DFT results

r²SCAN+rVV10 gives KAg₂BS₃ (space group P1̄) a net spin moment of 0.00 Bohr magnetons per atom.
r²SCAN+rVV10 predicts that Mn4Fe2BeAl (space group Pmm2) has a net spin moment of 0.00 Bohr magnetons per atom.
HSEsol predicts that BaAg₂SiSe₄ (space group I4̄2m) has a net spin moment of 0.00 Bohr magnetons per atom.
r2SCAN meta-GGA predicts that CaGeF₆ (space group Pna2₁) has a net spin moment of 0.00 Bohr magnetons per atom.
DFT (PBE) predicts that Ru₂FeSi (space group Fm3̄m) has a net spin moment of 0.97 Bohr magnetons per atom.
r2SCAN meta-GGA gives Th7Rh3 (space group P63mc) a net spin moment of 0.00 Bohr magnetons per atom.
r2SCAN meta-GGA predicts that Ta₂NbN (space group C222₁) has a net spin moment of 0.00 Bohr magnetons per atom.
r²SCAN+rVV10 gives RbUF₆ (space group Cmme) a net spin moment of 0.00 Bohr magnetons per atom.
r2SCAN meta-GGA predicts that PbCu₅O₆ (space group Imma) has a net spin moment of 0.00 Bohr magnetons per atom.
r2SCAN meta-GGA gives LiOsSn₄ (space group I4/mcm) a net spin moment of 0.00 Bohr magnetons per atom.
r2SCAN meta-GGA gives ZrTaCo₂H₆ (space group Amm2) a net spin moment of 0.00 Bohr magnetons per atom.
r2SCAN meta-GGA gives Li₂TlCuF₆ (space group R3̄) a net spin moment of 0.00 Bohr magnetons per atom.